Simulation summary

CsHKP (P3m1, no. 156) was studied in BEEF-vdW, where its lowest zone-center optical phonon frequency (negative if imaginary) equals 63.17 cm-1.